Crystal, Space group, Functional, Remark, Energy of mixing from Pb4S2SeTe and Pb4O2SeTe in the P2/m structure [meV/atom]
Pb4SOSeTe, P2/m, optB88-vdW, doubtful: it includes the strain energy of another functional's geometry, 56.29